1. amorphous In-Ga-Zn oxide (In:Ga:Zn = 4:2:3), In atom (bonded to 5 O; 2.81 Å from the defect) at interstitial H (charge +1; as a hydroxyl; nearest metals Zn at 2.4 Å, In at 2.4 Å, In at 2.7 Å, In at 2.8 Å and In at 3.0 Å): r2SCAN meta-GGA (remark: not checked against measurements; a learned potential made the glass; without the cell's charged background, about 0.2 eV higher per unit of positive charge; with the core hole its sign may differ) initial-state In 1s binding-energy shift (relative to its element's mean in the defect-free film) 0.43 eV, initial-state In 1s binding-energy shift (relative to the same atom without the defect) 0.29 eV
2. Ir (#225), iridium vacancy diffusion, self-diffusion: PBEsol on r2SCAN geometries (remark: not checked against measurements) migration barrier (in all three dimensions) 2.77 eV
3. amorphous InGaZnO_x (In/Ga/Zn molar ratio 4/1/1), In atom (bonded to 6 O; 3.54 Å from the defect) at interstitial H (charge +1; as a hydroxyl; nearest metals In at 2.4 Å, In at 2.8 Å, In at 2.8 Å, In at 2.9 Å and Ga at 3.0 Å): HSE06 on r2SCAN geometries (remark: such values missed their lab check, which had only other elements; a learned potential made the glass) quadrupole coupling C_Q of ¹¹⁵In 236 MHz
4. gaseous CoF(CO)2, name: dicarbonylfluorocobalt: binary-encounter-Bethe (BEB) theory on Hartree-Fock orbitals with an ωB97M-V threshold (remark: not checked against measurements; Hartree-Fock's electronic state may differ from DFT's) peak total electron-impact ionization cross section 8.39 Å², electron energy at the peak of the ionization cross section 114 eV
5. gas-phase reaction ZrF4 + HCl → ZrClF3 + HF: transition-state theory with Eckart tunneling on ωB97M-V//ωB97X-D3(BJ) (remark: this method missed its lab check on rates) log10 of the rate constant in cm³ molecule⁻¹ s⁻¹ (100 °C, high-pressure limit) -15.0, log10 of the rate constant in cm³ molecule⁻¹ s⁻¹ (200 °C, high-pressure limit) -14.5, log10 of the rate constant in cm³ molecule⁻¹ s⁻¹ (300 °C, high-pressure limit) -14.1, log10 of the rate constant in cm³ molecule⁻¹ s⁻¹ (400 °C, high-pressure limit) -13.8
6. OH-terminated amorphous HfO2 (6.7 OH nm⁻²), reaction Hf(NMe2)4 → HfC8H24N4(H)* (in which the surface's O-H bond parts, with what it took from the surface in brackets; Hf(NMe2)4 = tetrakis(dimethylamido)hafnium) at a full inhibitor layer of butanethiol (bound by BuSH + OH* → C4H9S* + H2O; 3.3 per nm²), less one molecule per cell,, 1.19 nm² surface unit cell: HSE06-D3(BJ)//r2SCAN+rVV10 (remark: not checked against measurements; from a constrained structure, not a true saddle; one patch of a glass that a learned potential made) transition-state energy (relative to the separated reactants) -1.03 eV, shift of the transition-state energy by the inhibitor (inhibited less uninhibited surface, each at its best site) 1.45 eV
7. gas-phase reaction HfI4 + C6H5OH → Hf(OC6H5)I3 + HI, second reactant: a molecular model of a phenolic hydroxyl; surface modeled: an oxidised carbon mask, or a resist: ωB97M-V//ωB97X-D3(BJ) Eckart tunneling factor at the highest transition state (100 °C) 1.4, Eckart tunneling factor at the highest transition state (200 °C) 1.2, Eckart tunneling factor at the highest transition state (300 °C) 1.2, Eckart tunneling factor at the highest transition state (400 °C) 1.1
8. diamond cubic Si (#227), selenium–vacancy pair (V_Si–Se_Si), charge 0, spin 1, about C3v symmetry, nucleus: Si with 4 Si at 2.35 to 2.37 Å, 2.37 Å from the atom with the most spin, mean of 6 alike: HSE06 hybrid DFT (remark: the ground state is unsure) net spin on the atom (in its Voronoi cell) 0.048 electrons, net s spin on the atom (in its PAW sphere) 0.003 electrons, net p spin on the atom (in its PAW sphere) 0.011 electrons, net d spin on the atom (in its PAW sphere) 0.003 electrons
9. thermal ALD of Al3Sc on Al/Sc-terminated Al3Sc(111) from Sc(Me-amd)Cp2, then Al(CH3CH(CH2)CH3)3, doses: 10 Pa for 2 s then 100 Pa for 10 s, with 5 s purges, Me-amd: N,N'-dimethylacetamidinate: a mean-field microkinetic model on rev-vdW-DF2 (worse than guessing on published processes) (remark: this model missed its lab check; the model has no sink for the precursor's carbon, so any that stays limits growth; no growth of Al3Sc, with solid C favoured; that may be false, as this functional puts deposition too far uphill) net Al growth per cycle (400 °C) 0.00 atoms/nm², net Sc growth per cycle (400 °C) 0.00 atoms/nm²
10. amorphous SiO2 with 4.1 OH per nm², N atom (in a molecule with no bond to the surface; bonded to H, N and C) of intact adsorbed benzotriazole, coverage 0.69 per nm²: r2SCAN+rVV10 (remark: one small patch, and a learned potential made the glass; the surface is metastable, as it has a lower form) bond length N-H 1.01 Å, bond length N-N 1.34 Å, bond length N-C 1.36 Å, height above the adsorbate-free surface's top heavy atom -0.8 Å
11. oxygen vacancy near the a-Al2O3/a-In3GaZn2O8 interface, distance to interface 1 = 2.0 Å, in a-Al2O3, nearest neighbors 2 × Al, 1 × In: TASK (remark: one site in one model; a metastable level in HSE06; a nearby site is lower; a lower state of another sort isn't counted; includes a wider rearrangement of the stack; not converged with the cell's size; a lower structure may be missing; the same calculation in HSE06 missed its lab check) transition level above valence band of amorphous In3GaZn2O8 (+2/+1) 2.04 eV
12. one Zr atom on free-standing monolayer h-BN with a four-atom hole (one N and its three neighbours), where it lands, in a periodic sheet of 68 atoms: HSE06+rVV10 on r2SCAN+rVV10 geometries highest filled level relative to the vacuum (on the atom's side) -6.38 eV, lowest empty level relative to the vacuum (on the atom's side) -5.21 eV
13. the transition state of the gas-phase protolysis HfI4 + HCl → HfClI3 + HI, singlet path: ωB97X-D3(BJ) magnitude of the imaginary frequency 458 cm-1, total Hirshfeld charge on the first reactant's atoms 0.00 e
14. initially clean amorphous Al2O3 after adsorption of 5.4 HF/nm², removal of one surface atom as H2O(g), surface unit cell of 1.11 nm²: HSE06//r2SCAN+rVV10 (remark: not checked against measurements; a rebuilt layer, which a real surface needn't reach; an upper bound; one patch of a glass that a learned potential made; the slab may be too thin) removal energy (at the easiest site found, with any ligands taken from the surface) 0.87 eV
15. gas-phase dissociative ionization e⁻ + Pd(allyl)(NH2) → Pd(allyl) + NH2⁺ + 2 e⁻: r2SCAN-D4//ωB97X-D3(BJ) (remark: not checked against measurements) thermochemical threshold energy at 0 K 14.13 eV
16. clean Cu(111), reaction HfCl4 → HfCl3* + Cl* at a full inhibitor layer of 1-octanethiol (bound by OctSH → C8H17S* + ½ H2; 6.1 per nm²), at a gas pressure of 10 Pa, in a 1.48 nm² simulation cell: transition-state theory on r2SCAN+rVV10 (remark: not checked against measurements; from a constrained structure, not a true saddle; the inhibitors move aside, over an unknown barrier; with estimated vibrations) Arrhenius activation energy of the reaction from the adsorbed state (250 °C) 3.27 eV, log10 of the prefactor of the reaction from the adsorbed state in s⁻¹ (250 °C) 12.7, log10 of the rate constant of the reaction from the adsorbed state in s⁻¹ (250 °C) -18.8, log10 of the reaction probability per collision (250 °C) -33.6
17. interstitial O in amorphous In-Ga-Zn oxide (In:Ga:Zn = 3:2:1), at a site where it rests at charge 0 as a peroxide ion, with O bonded to In at 2.13 Å, In at 2.27 Å, and O bonded to In at 2.23 Å, In at 2.25 Å, In at 2.34 Å: r2SCAN meta-GGA (remark: a learned potential made the glass; not checked against measurements, and a related check on crystals missed; one site in one model) transition level above valence band (0/-2) 0.53 eV
18. amorphous InGaO_x (In/Ga = 1/1), In atom (neighbours O at 2.07, 2.15, 2.16, 2.19 and 2.30 Å; nearest metal Ga at 3.08 Å; 4.47 Å from the defect) at interstitial H (charge 0; as H on metal; nearest metals Ga at 1.9 Å, Ga at 2.5 Å, In at 2.7 Å, Ga at 2.7 Å and In at 2.7 Å): LAK on r2SCAN geometries (remark: a learned potential made the glass; this form is never the stable one in HSE06) net s spin on the atom (in its PAW sphere) 0.003 electrons, net p spin on the atom (in its PAW sphere) 0.004 electrons, net d spin on the atom (in its PAW sphere) 0.001 electrons
19. first intermediate in the aqueous cleavage of the Si-Sb bond of SiH2(OH)-SbH2 (a cluster model of antimony-doped silicon) by OH⁻, 3 further explicit waters, etchant at 1 mol/L, associative path; at this point: adduct: B3LYP-D4/C-PCM Si-Sb distance (bond to the leaving group) 3.079 Å
20. wurtzite GaN (#186), tungsten-on-gallium substitution (W_Ga), charge state +3, free-carrier scattering neglected, defect concentration 1 × 10²⁰ cm⁻³, T = 300 K, RTA: PBEsol (partly with r2SCAN force constants) + T-matrix and Boltzmann transport (remark: the same calculation in r2SCAN missed its lab check on dopants that give free carriers; the defect's scattering is probably a little low; from a small supercell, whose images affect the defect strongly) phonon frequency (below which 50% of the heat is carried) 1.7 THz, phonon mean free path (below which 50% of the heat is carried) 1100 nm
21. host O atom near the interface of a-Al2O3 on a-InGa3Zn2O8, 0.8 Å into the amorphous InGa3Zn2O8 from interface 2, total charge +1, reaction: O-H → H on another O, sought towards the channel's middle: HSE06 + transition-state theory with a kT/h prefactor (remark: one path at one site in one model; an end point may not be fully relaxed; a higher saddle may be missing; not checked against measurements) log10 of the zero-point-corrected reverse rate per second (at 125 °C) 5.9, log10 of the zero-point-corrected reverse rate per second (at 400 °C) 9.0
22. (0001) surface of graphite, one impact of a neutral 14 eV Ar atom, incident axis tilted 60° from the surface normal, two top-layer C atoms 1.79 and 1.37 Å off axis, slab T = 0 K: r2SCAN molecular dynamics (remark: not checked against measurements; one trajectory, not a mean) kinetic energy of the reflected Ar 9.53 eV, share of its energy that the reflected Ar keeps 68.0 %, exit angle of the reflected Ar (from the normal) 66 degrees, scattering angle of the reflected Ar (from its incident direction) 54 degrees
23. neutral loss of CO on electron ionization of gaseous MoH(CO)2 (products: MoH(CO)⁺ + CO + 2 e⁻): r2SCAN-D4//ωB97X-D3(BJ) (remark: not checked against measurements) thermochemical threshold energy at 0 K 9.29 eV
24. the reaction MoF6* → MoF5* + F* on Mo(111): optB88-vdW//rev-vdW-DF2 (remark: this method puts whole depositions too far uphill) reaction energy (each species adsorbed separately) -2.22 eV